Compound  Symmetry  Case  Method  Remark  Result
TaV2N  C2/m  (010) surface plane, 8.7 Å thick layer  PBEsol  -  surface energy per unit area 2.55 J m-2
PtAu2Zn  P4/mmm  neutral zinc vacancy, supercell of 32 atoms  r2SCAN  -  mean outward relaxation of the nearest neighbours around the defect -0.021 angstrom; maximum host-atom displacement 0.085 angstrom
Y2SiSe  P4/mmm  neutral B interstitial, 32-atom cell  HSE06  -  DOS near E_F (about ±0.4 eV) 0.204 states/eV per atom
Ta2Pt9Al  P4/mmm  neutral platinum vacancy (site 2 of 4), supercell of 24 atoms  r2SCAN  -  DOS near E_F (about ±0.4 eV) 0.483 states/eV per atom
RuSeTe  P21/c  -  BEEF-vdW  -  calculated widest DOS gap near the Fermi level E_F 0.480 eV; calculated HOMO-LUMO gap 0.480 eV
PtSbAs  P21/c  (100) surface plane, 12.5 Å thick layer  BEEF-vdW  -  work function 4.95 eV
YbRu2Ge2  I4/mmm  (100) surface plane, 6.3 Å thick layer  HSE06  doubtful: it includes the strain energy of another functional's geometry  surface energy per unit area 1.88 J m-2
In3Al3PAs5  R3  tin dopant on an aluminum site (site 3 of 3), 1-in-6 replacement  PBE0  -  calculated widest DOS gap near the Fermi level E_F 0.829 eV; maximum spin magnetic moment on a single atom 0.151 μ_B
Pt2Al  -  (100) thin film, with a thickness of about 11 Å  HLE17  -  DOS near E_F (about ±0.2 eV) 0.353 states/eV per atom
Hf2Fe7  C2/m  neutral oxygen interstitial, Hf-rich environment, 36 atoms per supercell  vdW-DF-cx  doubtful: it includes the strain energy of another functional's geometry  defect formation enthalpy ΔH_f -3.41 eV
TaTiSi2  R-3m  (11-20) surface, 3.6 Å film  BLYP  -  work function 3.85 eV
PuNiC2  Amm2  -  HSE03  -  DOS near E_F (about ±0.2 eV) 0.297 states/eV per atom; spin polarization near E_F 29.22 %; maximum spin magnetic moment on a single atom 4.550 μ_B
Ag3Sc2AlO6  C2/m  -  LDA  -  electron effective mass m* 0.57 mₑ
B3N2P  C222  -  r2SCAN+D4  -  calculated widest DOS gap near the Fermi level E_F 1.665 eV; calculated HOMO-LUMO gap 1.665 eV
CdZn3S3Se  Cm  (010) surface, 9.8 Å film  r2SCAN  -  surface energy per unit area 0.43 J m-2
Fe8Al2Si  C2/m  (100) surface plane, 10.0 Å thick layer  HSE06  -  calculated bandgap 0.00 eV
SnC2Si5  P-42m  -  PBEsol  -  DOS near E_F (about ±0.4 eV) 0.368 states/eV per atom; maximum zone-centre phonon frequency ω_max of the modelled cell 836.6 1/cm
Y2Cr2CSi2  C2/m  (100) surface plane, 8.5 Å thick layer  optPBE-vdW  -  DOS near E_F (about ±0.2 eV) 0.793 states/eV per atom; spin polarization near E_F 16.34 %; maximum spin magnetic moment on a single atom 3.120 μ_B
CoRh3Te4Br4  R3m  -  HSE06  -  calculated bandgap 1.49 eV
Mg4Zn2S4TeSe  Cm  -  PBEsol  -  electron effective mass m* 0.20 mₑ
MgCd4Te5  R3m  (11-20) surface, 4.6 Å film  r2SCAN  -  conduction band minimum below the vacuum level 3.18 eV
B2 MoW  -  -  SevenNet-0 (machine-learned potential)  -  Debye temperature Θ_D from the average sound velocity 143.7 K
alpha-silicon nitride  P31c  niobium dopant on a silicon site (site 2 of 2), 1-in-24 replacement  r2SCAN  -  total magnetic moment per cell 1 μ_B
ScCoBN  P4/nmm  bismuth dopant on a scandium site, 1-in-8 replacement  HSE06  -  substitutional energy 6.90 eV
YSc5S6  C2/m  (010) surface plane, 5.5 Å thick layer  r2SCAN  -  surface energy per unit area 1.09 J m-2
Zn2Ge2Sb3P  C2  -  r2SCAN  -  density 5.355 g/cm^3; mean nearest-neighbour distance 2.468 angstrom; cell length a 13.12 angstrom; unit cell dimension b 5.972 angstrom; lattice constant c 5.930 angstrom; lattice parameter β (conventional cell) 116.2 degrees
Mg4PdPtH8  Cmmm  -  HSE06  -  DOS near E_F (about ±0.4 eV) 0.073 states/eV per atom
TiVInC  P63mc  -  r2SCAN  -  formation energy per atom -0.64 eV per atom
SrBe2PAs  I4mm  (100) surface plane, 5.6 Å thick layer  r2SCAN  doubtful: the cells may differ in a second way, such as a distortion that only some of them made, so their differences needn't come from the stated change  conduction band minimum below the vacuum level 3.82 eV
La3Ni2N3P2  I4/mmm  -  HSE06  -  DOS near E_F (about ±0.4 eV) 0.221 states/eV per atom
GdPd4In  F-43m  -  AM05+U  -  DOS near E_F (about ±0.4 eV) 0.496 states/eV per atom; spin polarization near E_F 5.44 %; maximum spin magnetic moment on a single atom 6.918 μ_B
CoTi2Si2  P4/mbm  -  PBEsol  -  atomic volume 13.4 Å³/atom